r2SCAN+rVV10 predicts that CsBa₂SnS₄Cl in P2₁/c has an elastic constant C11 of 63.3 GPa, an elastic constant C12 of 26.9 GPa, an elastic constant C13 of 21.8 GPa, an elastic constant C22 of 52.5 GPa, an elastic constant C23 of 20.5 GPa and an elastic constant C33 of 48.4 GPa.
r2SCAN meta-GGA gives Sr₃Ga₂N₄ in C2/c an elastic constant C44 of 66.9 GPa, an elastic constant C55 of 57.6 GPa, an elastic constant C66 of 61.2 GPa, an elastic constant C15 of -20.3 GPa, an elastic constant C25 of 12.7 GPa and an elastic constant C35 of 16.0 GPa.
r2SCAN meta-GGA predicts that ScMgAgIn in F4̄3m has an elastic constant C11 of 88.9 GPa, an elastic constant C12 of 63.3 GPa and an elastic constant C44 of 55.0 GPa.
r2SCAN meta-GGA gives IrAsS in Pmn2₁ an elastic constant C44 of 126 GPa, an elastic constant C55 of 75.3 GPa and an elastic constant C66 of 132 GPa.
r2SCAN meta-GGA predicts that Ca₂RhTiO₆ in P2₁/c has an elastic constant C44 of 99.6 GPa, an elastic constant C55 of 81.2 GPa, an elastic constant C66 of 98.2 GPa, an elastic constant C15 of -2.0 GPa, an elastic constant C25 of -6.4 GPa and an elastic constant C35 of 10.1 GPa.
r2SCAN meta-GGA predicts that Sc₆TeSe₂S₃ in C2/m has an elastic constant C46 of -13.8 GPa.
r2SCAN+U predicts that MnVF5 in C2/c has an elastic constant C46 of 0.5 GPa.
r2SCAN+rVV10 predicts that BaLa2Ge2S8 in Cc has an elastic constant C44 of 12.8 GPa, an elastic constant C55 of 11.0 GPa, an elastic constant C66 of 13.9 GPa, an elastic constant C15 of 3.2 GPa, an elastic constant C25 of 0.7 GPa and an elastic constant C35 of 1.2 GPa.
r2SCAN meta-GGA predicts that AgSO₄·H₂O in P1̄ has an elastic constant C44 of 14.6 GPa, an elastic constant C55 of 15.2 GPa, an elastic constant C66 of 25.0 GPa, an elastic constant C14 of 5.5 GPa, an elastic constant C15 of 0.6 GPa and an elastic constant C16 of 3.6 GPa.
r2SCAN meta-GGA predicts that LaMn₃Si₂ in C2/m has an elastic constant C11 of 133 GPa, an elastic constant C12 of 45.9 GPa, an elastic constant C13 of 57.0 GPa, an elastic constant C22 of 145 GPa, an elastic constant C23 of 48.2 GPa and an elastic constant C33 of 140 GPa.
r2SCAN meta-GGA predicts that NbVO₅ in Pnma has an elastic constant C44 of 61.0 GPa, an elastic constant C55 of 39.8 GPa and an elastic constant C66 of 32.8 GPa.
r2SCAN meta-GGA predicts that Ba2AgF8 in Immm has an elastic constant C11 of 84.7 GPa, an elastic constant C12 of 27.5 GPa, an elastic constant C13 of 36.6 GPa, an elastic constant C22 of 94.3 GPa, an elastic constant C23 of 44.1 GPa and an elastic constant C33 of 51.0 GPa.